Computed values

crystal, space group, system, method, remark, result, experimental value
α-magnesium diphosphate(010), -, Mg termination above Mg and 2 O, r²SCAN, -, energy of occupied surface states above the valence band maximum 0.22 eV; depth of empty surface states below the conduction band minimum 0.71 eV; scalar surface stress ½ Tr f (positive if tensile) 1.0 N/m, -
pyrite-type manganese ditelluride, -, -, r²SCAN+rVV10, -, ΔEf -0.41 eV atom⁻¹, formation enthalpy -125.6 kJ/mol
Y2Mo3O12, P-421m, "C on O's site, site 4e at 0.37 0.87 0.69, in the growth that favours it most", r²SCAN with HSE06 band edges, further charges may be stable, defect formation energy at mid-gap 4.57 eV, -
rhombohedral MgAl2TiO6, "R3, rhombohedral", Sc incorporated on the Mg sublattice, r²SCAN with HSE06 band edges, further charges may be stable, no. of unpaired e⁻ (charge +1) 0.00; no. of unpaired e⁻ (charge 0) 1, -
orthorhombic Mg2GaPN4, "Pmn21, orthorhombic", "vacancy on the N sublattice, Wyckoff site 4b, x = 0.22, y = 0.81, z = 0.09, growth conditions minimizing the defect formation energy", r²SCAN with HSE06 band edges, further charges may be stable, charge-state +3 formation energy (EF at the VB maximum) -0.90 eV; charge-state +2 formation energy (EF at the VB maximum) -0.45 eV; charge-state +1 formation energy (EF at the VB maximum) 0.15 eV; charge-state 0 formation energy (EF at the VB maximum) 2.48 eV; charge-state -1 formation energy (EF at the VB maximum) 5.42 eV, -
3R-calcium disilicide(10-14), -, Si termination above Ca, r²SCAN, -, WF 3.26 eV, -
LiPrGe2, Pnma, "(001) surface, ending in Ge over Pr", r²SCAN, -, scalar surface stress ½ Tr f (positive if tensile) -0.5 N/m, -
tetragonal AgAlSiSe4, "I-4, tetragonal", "vacancy on the Al sublattice, at the chemical potential limit most favorable to the defect", r²SCAN+rVV10 with HSE06 band edges, further charges may be stable, defect formation energy at mid-gap 1.31 eV, -
delafossite AgInO2, R-3m, "Sn on In's site, in equilibrium with the phases into which the crystal would decompose", r²SCAN with HSE06 band edges, -, defect formation energy at mid-gap -0.05 eV, -
orthorhombic Ba3Ag(010), "Cmcm, orthorhombic", Ba termination above 2 Ba, r²SCAN, -, γ_surf 0.28 J/m^2, -
zinc-blende CdTe, F-43m, Br on Te's site next to a vacancy of Cd, HSE06, -, complex binding energy (energy cost of separating the pair) for Br(Te)^{+1} + V(Cd)^{0} → (Br(Te)-V(Cd))^{+1} 0.54 eV; complex binding energy (energy cost of separating the pair) for Br(Te)^{+1} + V(Cd)^{-2} → (Br(Te)-V(Cd))^{-1} 1.00 eV, -
phi-Mn3Al10(0001), -, Al termination above 3 Al, r²SCAN, -, WF 4.28 eV, -